* CsRbK₂ZnP₂ (R3m, rhombohedral): r2SCAN+D4 me* 0.30 m_e
* CrRh₂ (Immm, orthorhombic), same cell size and shape as MoRh₂: r2SCAN+rVV10 (remark: doubtful) calculated energy band gap 0.00 eV
* LaSiGe (P6/mmm, hexagonal): MACE-MPA-0 (machine-learned potential) bulk modulus B0 72 GPa
* Pb₂SnS₂Te (P3̄m1, trigonal), at 6 GPa: DFT (PBEsol) lowest Γ-point phonon frequency excluding acoustic modes (imaginary reported as negative) 61.68 cm⁻¹